DFT results

Calculations on monoclinic Pd4Ni (C2/m) with DFT-r2SCAN yield a density of states within about 0.4 eV of the Fermi level of 0.989 states/eV per atom, a spin polarisation near the Fermi level of -36.81 % and a largest spin moment on one atom of 1.131 μB.
Calculations on monoclinic InScO2 (C2/m) with HISS yield a density of states within about 0.4 eV of the Fermi level of 0.231 states/eV per atom.
Calculations on trigonal TaTi2Si3C6 (P3m1) with DFT-HSE06 (remark: doubtful: the average over energy may be far from the value at the Fermi level itself, and can even change the other way) yield a density of states within about 0.4 eV of the Fermi level of 0.224 states/eV per atom.
With HSE06+D3(BJ), we obtain for AgAuGe2Se2S4 (Cm) a density of states within about 0.4 eV of the Fermi level of 0.282 states/eV per atom.
With BEEF-vdW, we obtain for V2MoAl (Immm) a density of states within about 0.4 eV of the Fermi level of 1.137 states/eV per atom.
With MS2, we obtain for Sn4Ge3Pb3 (R3m) a density of states within about 0.4 eV of the Fermi level of 0.165 states/eV per atom.
With DFT (LDA), we obtain for orthorhombic copper stannate (Pmma) a density of states within about 0.4 eV of the Fermi level of 0.517 states/eV per atom, a spin polarisation near the Fermi level of -32.29 % and a largest spin moment on one atom of 0.464 μB.
With BLYP, we obtain for CrNiSe2 (P-31m) (remark: not the ground state) a density of states within about 0.4 eV of the Fermi level of 0.671 states/eV per atom, a spin polarisation near the Fermi level of 20.75 % and a largest spin moment on one atom of 3.187 μB.
Calculations on tetragonal TiZrSb (I4/mmm) with DFT-HSE06 yield a density of states within about 0.4 eV of the Fermi level of 0.619 states/eV per atom and a highest zone-centre vibration of the computed cell of 282.9 cm⁻¹.
Calculations on hexagonal ZrMoN2 (P-6) with DFT-PBEsol yield a density of states within about 0.4 eV of the Fermi level of 0.201 states/eV per atom, a shear modulus (Hill average) of 153.4 GPa, a Young's modulus (Hill average) of 389.6 GPa, an elastic constant C11 of 465.5 GPa, an elastic constant C12 of 205.0 GPa and an elastic constant C13 of 154.0 GPa.
With r2SCAN-L, we obtain for Nb5VIn2 (I4/mmm) a density of states within about 0.4 eV of the Fermi level of 0.682 states/eV per atom and an energy of mixing from Nb3In and V3In in the P4/mmm structure of 29.28 meV/atom.
With DFT-PBEsol, we obtain for tetragonal VMo3Cu4Al4 (I4mm) a density of states within about 0.4 eV of the Fermi level of 0.477 states/eV per atom, a shear modulus (Hill average) of 62.71 GPa, a Young's modulus (Hill average) of 167.0 GPa, a highest zone-centre vibration of the computed cell of 319.7 cm⁻¹, an energy of mixing from VCuAl and MoCuAl in the P4/nmm structure of 3.281 meV/atom and a Poisson's ratio (Hill average) of 0.332.
With DFT-PBEsol, we obtain for Cu5Sn (P2/m) a density of states within about 0.4 eV of the Fermi level of 0.289 states/eV per atom and a highest zone-centre vibration of the computed cell of 237.2 cm⁻¹.
With DFT-PBEsol, we obtain for In2B4As3Bi3 (P3m1) (on the lattice of In2B4As3Sb3) a density of states within about 0.4 eV of the Fermi level of 0.134 states/eV per atom.
Calculations on paramontroseite VO2 (Pnma) with PBEsol+U yield a density of states within about 0.4 eV of the Fermi level of 0.112 states/eV per atom, a spin polarisation near the Fermi level of 99.97 % and a largest spin moment on one atom of 1.086 μB.
Calculations on tetragonal Sc4Mo4Sn3Ge (I4mm) with r2SCAN+SOC yield a density of states within about 0.4 eV of the Fermi level of 0.714 states/eV per atom.
Calculations on trigonal Mo2Pt2Se7Te (P3m1) with r2SCAN+rVV10 (remark: doubtful: a missing or small moment may come from starting with too little spin, or none) yield a density of states within about 0.4 eV of the Fermi level of 0.469 states/eV per atom.
With DFT-HSE06, we obtain for TaS2 (R-3m) a density of states within about 0.4 eV of the Fermi level of 0.389 states/eV per atom.
Calculations on orthorhombic BaTiRhP2 (F222) with DFT-HSE06 yield a density of states within about 0.4 eV of the Fermi level of 0.313 states/eV per atom.
Calculations on Nb2GaB (Cm) with HISS yield a density of states within about 0.4 eV of the Fermi level of 0.268 states/eV per atom.
Calculations on monoclinic Ti3ZnCu2Ga6 (C2/m) with DFT-r2SCAN yield a density of states within about 0.4 eV of the Fermi level of 0.342 states/eV per atom, a highest zone-centre vibration of the computed cell of 300.7 cm⁻¹ and an energy of mixing from TiZnGa2 and TiCuGa2 in the P4/mmm structure of -8.858 meV/atom.
With optB88-vdW, we obtain for tetragonal dizirconium silicide (I4/mcm) a density of states within about 0.4 eV of the Fermi level of 0.605 states/eV per atom.
Calculations on monoclinic LaMg2As2 (C2/m) with DFT-PBEsol yield a density of states within about 0.4 eV of the Fermi level of 0.359 states/eV per atom.
With DFT-r2SCAN, we obtain for orthorhombic ScNiRh2B2 (Cccm) a density of states within about 0.4 eV of the Fermi level of 0.374 states/eV per atom and a highest zone-centre vibration of the computed cell of 762.5 cm⁻¹.